First-principles data

| Formula | Symmetry | Method | Result |
|---|---|---|---|
| Mg2InRu3Co6C3 | C2/m | DFT-PBEsol | avg. distance from Mg to its 12 NNs 2.724 Å; avg. distance from In to its 12 NNs 2.732 Å |
| MgCd2Sc6In3 | C2/m | DFT-r2SCAN | avg. distance from Mg to its 12 NNs 3.213 Å; avg. distance from Cd to its 12 NNs 3.208 Å |